Computed values

formula  system  functional  remark  transition level above valence band of monoclinic ZrO2 (+1/-1) [eV]  transition level below conduction band of monoclinic ZrO2 (+1/-1) [eV]  transition level above valence band of amorphous SiO2 (+1/-1) [eV]  transition level below conduction band of amorphous SiO2 (+1/-1) [eV]
interstitial H near the monoclinic ZrO2(001)/amorphous SiO2 interface  0.4 Å inside a-SiO2 from interface 1, coordinated by 1 O (q = +1) or 2 Zr (q = -1)  hybrid DFT (HSE06)  one site in one model; its depth differs with its charge; this method missed its lab check  4.25  0.96  4.78  2.69